Sn$_2$Pd$_9$Hf (space group #123); DFT (r2SCAN); mean Bader basin volume (Hf): 12.3 Å³; mean Bader basin volume (Pd): 16.4 Å³; mean Bader basin volume (Sn): 15.7 Å³
C$_{11}$H$_{19}$NO$_6$ (space group #4); r²SCAN+rVV10; mean Bader basin volume (C): 7.3 Å³; mean Bader basin volume (H): 6.1 Å³; mean Bader basin volume (O): 16.0 Å³; mean Bader basin volume (N): 12.8 Å³
Tl3Cr2PuSe6 (space group C2/m); r²SCAN+rVV10; mean Bader basin volume (Tl): 28.8 Å³; mean Bader basin volume (Cr): 11.3 Å³; mean Bader basin volume (Pu): 20.8 Å³; mean Bader basin volume (Se): 28.5 Å³
In$_3$Pt$_2$La$_3$ (space group #189); DFT (r2SCAN); mean Bader basin volume (La): 22.3 Å³; mean Bader basin volume (Pt): 28.1 Å³; mean Bader basin volume (In): 29.5 Å³
GaPtCu$_2$ (space group #123); DFT (r2SCAN); mean Bader basin volume (Cu): 11.2 Å³; mean Bader basin volume (Pt): 18.6 Å³; mean Bader basin volume (Ga): 11.6 Å³
Ag$_2$Pd$_9$Hf (space group #123); DFT (r2SCAN); mean Bader basin volume (Hf): 12.1 Å³; mean Bader basin volume (Pd): 16.1 Å³; mean Bader basin volume (Ag): 15.1 Å³
ordered RhTeI$_{0.5}$Br$_{0.5}$ (space group #8); r²SCAN+rVV10; mean Bader basin volume (Rh): 17.5 Å³; mean Bader basin volume (Te): 30.6 Å³; mean Bader basin volume (I): 33.8 Å³; mean Bader basin volume (Br): 29.5 Å³
CrSc$_2$Tl$_3$Se$_6$ (space group #12); r²SCAN+rVV10; mean Bader basin volume (Tl): 28.4 Å³; mean Bader basin volume (Sc): 10.8 Å³; mean Bader basin volume (Cr): 11.1 Å³; mean Bader basin volume (Se): 29.9 Å³
La2NiPt4Ga3 (space group P-4m2); DFT (r2SCAN); mean Bader basin volume (La): 20.7 Å³; mean Bader basin volume (Ni): 13.6 Å³; mean Bader basin volume (Pt): 23.2 Å³; mean Bader basin volume (Ga): 13.8 Å³
In$_2$Rh$_4$CrMg (space group #123); DFT (r2SCAN); mean Bader basin volume (Mg): 5.2 Å³; mean Bader basin volume (Cr): 10.7 Å³; mean Bader basin volume (Rh): 19.2 Å³; mean Bader basin volume (In): 15.0 Å³
Ag5HgCl12 (space group P-1); r²SCAN+rVV10; mean Bader basin volume (Ag): 17.1 Å³; mean Bader basin volume (Hg): 20.2 Å³; mean Bader basin volume (Cl): 27.7 Å³
Sc3Mn2RhGe3 (space group Amm2); DFT (r2SCAN); mean Bader basin volume (Sc): 11.3 Å³; mean Bader basin volume (Mn): 14.8 Å³; mean Bader basin volume (Rh): 20.8 Å³; mean Bader basin volume (Ge): 23.1 Å³
Pt$_2$ThB$_2$C (space group #139); DFT (r2SCAN); mean Bader basin volume (Th): 19.5 Å³; mean Bader basin volume (Pt): 18.0 Å³; mean Bader basin volume (B): 5.2 Å³; mean Bader basin volume (C): 14.1 Å³
Al$_4$GaCu$_3$Y$_2$ (space group #115); DFT (r2SCAN); mean Bader basin volume (Y): 16.2 Å³; mean Bader basin volume (Cu): 24.2 Å³; mean Bader basin volume (Ga): 23.9 Å³; mean Bader basin volume (Al): 11.4 Å³
Zn$_2$PtLa$_2$ (space group #12); DFT (r2SCAN); mean Bader basin volume (La): 24.7 Å³; mean Bader basin volume (Pt): 28.5 Å³; mean Bader basin volume (Zn): 22.8 Å³
HfTaAs$_3$O$_{12}$ (space group #161); DFT (r2SCAN); mean Bader basin volume (Hf): 9.8 Å³; mean Bader basin volume (Ta): 9.0 Å³; mean Bader basin volume (As): 7.7 Å³; mean Bader basin volume (O): 17.2 Å³
Al$_{13}$Ag$_2$ (space group #2); DFT (r2SCAN); mean Bader basin volume (Ag): 21.2 Å³; mean Bader basin volume (Al): 15.4 Å³
AuMgGe (space group #216); DFT (r2SCAN); mean Bader basin volume (Mg): 6.2 Å³; mean Bader basin volume (Au): 30.3 Å³; mean Bader basin volume (Ge): 22.8 Å³
MgPt3Zn2 (space group Cmmm); DFT (r2SCAN); mean Bader basin volume (Mg): 5.0 Å³; mean Bader basin volume (Pt): 20.5 Å³; mean Bader basin volume (Zn): 10.4 Å³
Cr3Al (space group Pm-3n); DFT (r2SCAN); mean Bader basin volume (Cr): 14.8 Å³; mean Bader basin volume (Al): 13.8 Å³
CoSbP (space group #14); DFT (r2SCAN); mean Bader basin volume (Co): 11.4 Å³; mean Bader basin volume (Sb): 20.6 Å³; mean Bader basin volume (P): 16.9 Å³
Ir$_4$Hf$_3$Mg (space group #166); DFT (r2SCAN); mean Bader basin volume (Mg): 5.2 Å³; mean Bader basin volume (Hf): 12.0 Å³; mean Bader basin volume (Ir): 23.6 Å³
Au$_4$MgCa (space group #12); DFT (r2SCAN); mean Bader basin volume (Ca): 12.6 Å³; mean Bader basin volume (Mg): 5.7 Å³; mean Bader basin volume (Au): 25.0 Å³
Zn$_2$Pt$_3$Sr (space group #191); DFT (r2SCAN); mean Bader basin volume (Sr): 17.9 Å³; mean Bader basin volume (Pt): 22.2 Å³; mean Bader basin volume (Zn): 12.2 Å³
PdCaAs$_2$ (space group #63); DFT (r2SCAN); mean Bader basin volume (Ca): 14.5 Å³; mean Bader basin volume (Pd): 20.3 Å³; mean Bader basin volume (As): 24.3 Å³
Al$_5$Ag$_5$SrBa (space group #38); DFT (r2SCAN); mean Bader basin volume (Ba): 28.2 Å³; mean Bader basin volume (Sr): 21.4 Å³; mean Bader basin volume (Ag): 27.7 Å³; mean Bader basin volume (Al): 14.5 Å³
CoBa$_3$O$_4$ (space group #15); r²SCAN+U; mean Bader basin volume (Ba): 23.7 Å³; mean Bader basin volume (Co): 15.0 Å³; mean Bader basin volume (O): 15.8 Å³
Zn$_3$CuPd$_4$ (space group #139); DFT (r2SCAN); mean Bader basin volume (Pd): 16.4 Å³; mean Bader basin volume (Cu): 11.2 Å³; mean Bader basin volume (Zn): 11.0 Å³
In$_6$Ag$_5$Sr$_3$ (space group #59); DFT (r2SCAN); mean Bader basin volume (Sr): 20.1 Å³; mean Bader basin volume (Ag): 25.4 Å³; mean Bader basin volume (In): 26.7 Å³
CuSbS (space group #31); DFT (r2SCAN); mean Bader basin volume (Cu): 12.6 Å³; mean Bader basin volume (Sb): 24.6 Å³; mean Bader basin volume (S): 21.9 Å³
Sn$_3$Pd$_2$RhScY$_2$ (space group #38); DFT (r2SCAN); mean Bader basin volume (Y): 15.3 Å³; mean Bader basin volume (Sc): 11.9 Å³; mean Bader basin volume (Rh): 21.0 Å³; mean Bader basin volume (Pd): 25.3 Å³; mean Bader basin volume (Sn): 24.0 Å³
C$_3$H$_7$O$_2$N (space group #2); r²SCAN+rVV10; mean Bader basin volume (C): 7.1 Å³; mean Bader basin volume (H): 5.6 Å³; mean Bader basin volume (O): 15.6 Å³; mean Bader basin volume (N): 17.1 Å³